Computed values

- H/Si(100)-(2×1) at one H per dimer atom, reaction Si-H* + HfCp(OMe)3 → Si-Hf(C5H5)(OMe)2* + MeOH (HfCp(OMe)3 = (cyclopentadienyl)trimethoxohafnium), 1.18 nm² cell, gas at 10 Pa: transition-state theory on HSE06-D3(BJ)//r²SCAN+rVV10 (remark: r2SCAN+rVV10 missed its lab check on sticking probabilities; with estimated vibrations) common logarithm of the net per-site reaction rate in s⁻¹ at 150 °C, competition from other reactions ignored -9.4, common logarithm of the net per-site reaction rate in s⁻¹ at 250 °C, competition from other reactions ignored -8.4, common logarithm of the net per-site reaction rate in s⁻¹ at 350 °C, competition from other reactions ignored -7.7, common logarithm of the net per-site reaction rate in s⁻¹ at 450 °C, competition from other reactions ignored -7.2
- amorphous InGaZnO4, O atom (of a hydroxyl; neighbours Zn at 1.92 Å (which has 3 O), Zn at 2.15 Å (5 O), In at 2.18 Å (7 O); H at 0.989 Å; 0.99 Å from the defect) at interstitial H (charge -1; as a hydroxyl; nearest metals Zn at 2.5 Å, Zn at 2.6 Å, In at 2.6 Å, In at 2.8 Å and Ga at 2.9 Å): LAK ΔSCF on r²SCAN geometries (remark: a learned potential made the glass; metals trap two of the electrons, and in HSE06 such forms are almost never as stable as charge +1; includes a lasting rearrangement of the glass; without the cell's charged background, about 0.2 eV higher per unit of positive charge) XPS chemical shift ΔEb of the O 1s level relative to its mean in the defect-free film 0.74 eV